aniline adsorbed on α-cristobalite SiO2(101) with 4.9 OCH3 per nm² (coverage 0.61 per nm², reacted: split into C7H9N (with CH3 from the surface, unbound) and H (on O), 1 N-H bond opened) was studied in HSE06-D3//r2SCAN+rVV10 (remark: not checked against measurements; other products may be lower), where its reactive adsorption energy from the gas (negative if exothermic) equals -1.06 eV.

ZnEt2 adsorbed on bare amorphous HfO2 (coverage 0.84 per nm², reacted: split into ZnC2H5 (on O) and C2H5 (on Hf), 1 Zn-C bond opened) was studied in ωB97M-V//r2SCAN+rVV10 (remark: not checked against measurements; one small patch, and a learned potential made the glass; other products may be lower), where its reactive adsorption energy from the gas (negative if exothermic) equals -2.29 eV.

O3 on a 2×2 InP(100) surface terminated in P dimers, one H per dimer (coverage 0.72 per nm², reacted: split into O (on In and P) and 2 × O (on P), 2 O-O bonds opened) was studied in HSE06-D3//r2SCAN+rVV10 (remark: not checked against measurements; other products may be lower), where its reactive adsorption energy from the gas (negative if exothermic) equals -9.87 eV.

Within rev-vdW-DF2//r2SCAN+rVV10, acetic acid adsorbed on bare 4H-SiC(11-20) (coverage 0.93 per nm², reacted: split into C2H3O2 (on C and Si) and H (on C), 1 O-H bond opened) (remark: the same calculation in r2SCAN+rVV10 missed its lab check; other products may be lower) is found to have a reactive adsorption energy from the gas (negative if exothermic) of -5.09 eV.

Within rev-vdW-DF2//r2SCAN+rVV10, CF2/GaN(10-10) with Ga–F capping on every top Ga and N–H capping on every top N (coverage 1.01 per nm², reacted: CF3 (with F from the surface, on Ga)) (remark: not checked against measurements; other products may be lower) is found to have a reactive adsorption energy from the gas (negative if exothermic) of -1.36 eV.

adsorbed HBr on bare Ni(100) (coverage 1.04 per nm², reacted: split into Br (on Ni) and H (on Ni), 1 Br-H bond opened) was studied in vdW-DF2 (remark: the same calculation in r2SCAN+rVV10 missed its lab check; other products may be lower), where its reactive adsorption energy from the gas (negative if exothermic) equals -1.71 eV.

Within r2SCAN+rVV10, O3 on clean monoclinic ZrO2(001) (coverage 0.93 per nm², reacted: split into O2 (on Zr) and O (on O and Zr), 1 O-O bond opened) (remark: the surface is metastable, as it has a lower form; other products may be lower) is found to have a reactive adsorption energy from the gas (negative if exothermic) of -2.19 eV.

Within vdW-DF2, adsorbed CF2 on bare Re(0001) (coverage 0.95 per nm², reacted: split into CF (on Re) and F (on Re), 1 C-F bond opened) (remark: the same calculation in r2SCAN+rVV10 missed its lab check; other products may be lower) is found to have a reactive adsorption energy from the gas (negative if exothermic) of -3.35 eV.